DFT (PBE) run on In2GaP2As in Imm2, neutral As interstitial, 30-atom cell (remark: doubtful) finished: net spin moment of the cell = 0.999 μB
MACE-MPA-0 (machine-learned potential) run on Cd3Se2Te in #156, neutral cadmium vacancy (V_Cd) (site 4 of 6), 36 atoms per supercell, pure elements as reference finished: defect formation energy = 2.15 eV
DFT (PBEsol) run on Ga2NAs (110) surface in #12, slab thickness = 6.8 Å finished: mean distance to the nearest neighbour = 1.919 Å, distance between the film's outermost nuclei = 6.079 Å, shortest distance between two atoms = 1.876 Å
HSE06 hybrid DFT run on Sn2PbGe5Te2Se6 in #8 finished: calculated band gap = 1.10 eV